First-principles data

| crystal | symmetry | case | method | remark | result |
|---|---|---|---|---|---|
| beta-trisilicon tetranitride | P6_3/m | B–Si defect pair (BSi–SiN), on the N site with 3 Si neighbours at a mean 1.73 Å, net spin 1 μB at charge +1 and 0 μB at charge 0 | DD-r2SCAN | the same atoms are lower as another defect; from an extrapolated curve; such barriers missed their lab check, and real ones can be far lower | E_b,p (classical, CC diagram, q = 0 before capture) 0.54 eV |
| Ge-substituted AlAs (F-43m, As-site dopant fraction 6.25%, dopant concentration 1.4×10²¹ cm⁻³) | - | periodic array of neutral dopants, at the undoped r2SCAN lattice, no spin-orbit coupling | LAK on r2SCAN geometries | not checked against measurements | mean energy of the Ge p level in the valence band relative to the VBM -0.56 eV; bottom of the Ge p level in the valence band (above the valence band edge) -0.72 eV; upper edge of the Ge p states within the valence band, referred to the VBM -0.28 eV; Ge p level filling (valence band) 100 %; share on Ge of the Ge p level in the valence band 31 % |
| the reaction cyclo[CCHCH2CH2CHCHCHCH]* → cyclo[CCHCH2CHCHCHCHCH]* + H* on Al/Cu-terminated θ-CuAl2(101) | - | - | r2SCAN+rVV10//rev-vdW-DF2 | not checked against measurements | reaction energy with each species adsorbed separately 0.06 eV |
| Ga on Hf's site near the interface of amorphous HfO2 on amorphous InGa3Zn2O8 | - | 6.1 Å into the amorphous HfO2 from interface 1, at a site bonded to 7 O | HSE06 hybrid DFT | one site in one model; shallow levels aren't counted; includes a wider rearrangement of the stack; a charge that is stable in HSE06 wasn't tried in r2SCAN | lowest-formation-energy charge state with the Fermi level at the valence band edge of amorphous InGa3Zn2O8 2 e; stable defect charge for the Fermi level at the bottom of the conduction band of amorphous InGa3Zn2O8 -1 e |
| indium monophosphide | - | O–H defect pair (O_P–H_i), charge +1, spin 1/2, about C3v symmetry, nucleus: O with 1 H at 0.99 Å and 3 In at 2.39 to 2.41 Å, part of the defect, 0.99 Å from the atom with the most spin | PBEsol on HSE06 geometries | this charge is never the stable one | ¹⁷O hyperfine coupling (A_xx + A_yy + A_zz)/3 -128 MHz; electron–nuclear dipolar coupling constant T for ¹⁷O (A∥ = A_iso + 2T) -7.17 MHz; eQV_zz/h at the ¹⁷O nucleus -3.70 MHz; net unpaired spin inside the atomic Voronoi polyhedron 0.058 electrons |
| amorphous In-Ga-Zn-O (In:Ga:Zn = 1:1:2) | - | Ga atom (bonded to 4 O; 4.00 Å from the defect) at an O vacancy holding two H (charge 0; as two H on metals; the missing O was bonded to 2 In and 2 Zn; nearest metals Zn at 1.8 Å, In at 2.2 Å, In at 2.4 Å, Zn at 2.6 Å and Ga at 3.3 Å) | HSE06 on r2SCAN geometries | such values missed their lab check; a learned potential made the glass | ⁷¹Ga quadrupole coupling C_Q (eQV_zz/h) 16.1 MHz |
| H2O on CH2CHCHCH2-precovered Mo(110) (1.8 CH2CHCHCH2/nm²) | - | 1.12 nm² cell | rev-vdW-DF2 | this method missed its lab check on clean surfaces; the layer has a lower arrangement that the search missed | binding energy to the surface (negative if bound) -0.60 eV; ΔΔE_ads vs. clean surface (positive = weaker binding) 0.08 eV |
| chlorinated m-HfO2(-111) with 9.2 Cl/nm² | - | reaction Hf* + 4 Cl* + PF3(g) → Hf vacancy + HfCl4(PF3)(g) at a top Hf atom (originally bonded to 4 O and 3 Cl), 1.31 nm² cell | RPBE//r2SCAN+rVV10 | not checked against measurements; includes the strain of a crowded layer; may include a rearrangement of the surface | ΔE_rxn per atom removed (overall reaction) -2.31 eV |
| zinc-blende ZnS | F-43m | Na on Zn's site, in the growth that favours it most, with chemical potentials relative to the elements of -1.94 eV for Na and -1.88 eV for Zn | r2SCAN with HSE06 band edges | not checked against measurements | E_f(q = +1, E_F = E_VBM) 2.09 eV; E_f(q = -1, E_F = E_VBM) 2.19 eV; formation energy ΔE_f with the Fermi level at the center of the bandgap 0.50 eV |
| amorphous Ga-Zn oxide (Ga:Zn = 1:1) | - | O atom (bonded to 3 Ga; 2.60 Å from the defect) at an O vacancy (charge +2; the missing O was bonded to 2 Ga and 1 Zn; nearest metals Ga at 3.0 Å, Zn at 3.0 Å, Ga at 3.0 Å, Ga at 3.0 Å and Ga at 3.7 Å) | HSE06 on r2SCAN geometries | such values missed their lab check; a learned potential made the glass; includes a lasting rearrangement of the glass | C_Q(¹⁷O) 4.26 MHz |
| α-Al2O3(0001) (hydroxylated, bridging OH: 15.3 nm⁻²) | - | gain peak (mostly the O-H stretch of weakly hydrogen-bonded OH bonded to two Al) in the infrared difference spectrum (after less before, reacting groups only, field normal to the surface, 20 cm-1 line width) of the step O-H* + SiPh(OMe)3 → O-SiPh(OMe)2* + MeOH, 1.4 nm² cell | r2SCAN+rVV10 | not checked against measurements; the product may have lower forms | IR band strength gained per cell, quoted for a single line with the same peak height 110 km/mol |
| surface reaction CH3CH(CH3)O_ads → CH3C(CH3)O_ads + H_ads on single-crystal Pt(111) | - | - | RPBE//rev-vdW-DF2 | not checked against measurements | reaction energy with each species adsorbed separately -0.82 eV |
| amorphous In-Ga oxide (In:Ga = 2:1) | - | O atom (bonded to 2 In and 2 Ga; to 1 In and 2 Ga without the defect; 3.30 Å from the defect) at an O vacancy with one H 2.8 Å away (charge -1; as H on metal; the missing O was bonded to 2 In and 2 Ga; the metals nearest to the vacant site are In at 1.8 Å, Ga at 1.9 Å, In at 2.2 Å, Ga at 2.5 Å and Ga at 3.6 Å) | LAK on r2SCAN geometries | such values missed their lab check; a learned potential made the glass; metals trap two of the electrons, and in HSE06 such forms are almost never as stable as charge +1; includes a lasting rearrangement of the glass | C_Q(¹⁷O) 1.74 MHz |
| amorphous In2O3 | - | In atom (bonded to 6 O; 3.51 Å from the defect) at an O vacancy holding one H (charge +1; as H on metal; the missing O was bonded to 4 In; nearest metals In at 2.3 Å, In at 2.4 Å, In at 2.5 Å, In at 2.6 Å and In at 3.5 Å) | r2SCAN meta-GGA | not checked against measurements; a learned potential made the glass; without the cell's charged background, about 0.2 eV higher per unit of positive charge; with the core hole its sign may differ | In 1s BE shift (initial state only) vs. mean In BE of the defect-free film 0.08 eV; initial-state chemical shift of the In 1s XPS binding energy from the same atom's defect-free value 0.05 eV |
| non-crystalline In-Ga oxide of metal composition In:Ga = 1:2 | - | Ga atom (bonded to 6 O; 3.81 Å from the defect) at an O vacancy (charge +2; the missing O was bonded to 2 Ga; nearest metals Ga at 1.9 Å, Ga at 2.7 Å, Ga at 2.8 Å, In at 2.8 Å and Ga at 3.1 Å) | HSE06 on r2SCAN geometries | such values missed their lab check; a learned potential made the glass | ⁷¹Ga quadrupole coupling C_Q (eQV_zz/h) -30.0 MHz |
| molybdenum monophosphide | P-6m2 | Cd on the Mo site (CdMo) | RPBE on r2SCAN geometries | not checked against measurements | solution energy of Cd relative to bulk Cd and bulk Mo 3.69 eV |
| diamond cubic Si | Fd-3m | As on Si's site next to As on Si's site, net spin 0 μB at charge +2 and 1 μB at charge +1 | HSE06 hybrid DFT | the pair isn't bound at some charges; such values missed their lab check | spectral width of the emission at T = 0 K (e⁻ capture, initial q = +2) 0.12 eV; photoluminescence linewidth at 0 K for recombination of a valence-band hole with the defect in charge state +1 0.17 eV |
| monoclinic zirconium oxide | - | Cl–Sc defect pair (ClO–ScZr), charge -1, spin 1/2, on the O site with 3 Zr at a mean 2.09 Å, about C1 symmetry, nucleus: Sc with 6 O at 2.03 to 2.61 Å and 1 Cl at 2.40 Å, part of the defect, 4.63 Å from the atom with the most spin | PBEsol on HSE06 geometries | not checked against measurements | C_Q(⁴⁵Sc) -16.3 MHz |
| bare Rh(111) surface | - | band of the rock of CH3 bonded to three Rh (2 modes per cell) at the reacting site after the step InMe3 → InMe2* + Me*, 1.0 nm² cell | r2SCAN+rVV10 | such values missed their lab check in r2SCAN+rVV10; the product may have lower forms | ω_harm (lowest mode of the band) 459 1/cm; ν̃_harm of the band's highest-wavenumber component 466 1/cm |
| bare TiN(100) | - | C atom (in C2H6N; bonded to 3 H and N; one of 2 alike) of the adsorbed product of the step Hf(NMe2)4 → Hf(NMe2)3* + NMe2*, coverage 0.86 per nm² | PBEsol ΔSCF on r2SCAN+rVV10 geometries | not checked against measurements; the program warned about the relaxation's electronic state; the product may have lower forms; the hole is probably overscreened in this small cell | core-level C 1s binding-energy shift (relative to C bonded to 3 H and N in gaseous Hf(NMe2)4, a mean over 8 such atoms, after adding the adsorbate-free surface's work function) -1.96 eV |
| a Ga vacancy near the interface of pseudomorphic Al0.25Ga0.75N on GaN(0001) | - | 6.1 Å into the Al0.25Ga0.75N from interface 2, the N face, (000-1), of GaN against Al0.25Ga0.75N, at a site bonded to 4 N | HSE06 hybrid DFT | one site in one model; a broken-symmetry spin state; this method missed its lab check | effective U for charge state 0 0.71 eV |
| wurtzite Al0.67Sc0.33N(0001) film sandwiched between Ti-terminated TiN(111) electrodes under short-circuit conditions | - | 8 cation planes thick, ordered alloy with zigzag chains of the rarer cation, rock-salt TiN strained to fit the film, abrupt single-domain model, polarized from bottom to top, with one N moved from the film's outermost layer into the electrode at the top interface, one per 55 Å², neutral cell | r2SCAN+rVV10 | not checked against measurements; the electrode is strained by up to 5.6% | E(N moved into electrode) − E(N on its original site) 8.46 eV; Bader electron transfer ΔN (defect → bottom-electrode atoms) -0.39; defect-induced change in total Bader electron population of the top electrode's host atoms -0.73; Bader atomic charge of the relocated N -0.99 e; distance of the displaced N past the first metallic plane of the electrode 3.17 angstrom |
| reaction Ru(Me-amd)2(CO)2* → Ru(CH3NC(CH3)NCH2)(Me-amd)(CO)2* + H* on Ru(0001) precovered with 12.6 Si per nm² | - | 1.59 nm² cell, Me-amd: N,N'-dimethylacetamidinate | r2SCAN+rVV10//rev-vdW-DF2 | this method puts whole depositions too far uphill; the surface itself rearranges; an adsorbed state may be short-lived; the layer rearranges into a higher form than its reference, and a lower one may exist; the layer has a lower arrangement that the search missed; the search may have missed a lower arrangement of the layer | reaction energy with each species adsorbed separately -3.21 eV |
| Mg substituting for Ru in amorphous Ru72B28 | - | mean over sites | RPBE on r2SCAN geometries | the same calculation in r2SCAN missed its lab check; a learned potential made the glass; some hops differ from the host atom's; only 1 site gave a value; sites were chosen for an easy hop of the host's atom | E_a(vacancy hop) − E_a(Ru self-hop), from barrier difference minus vacancy binding -1.52 eV |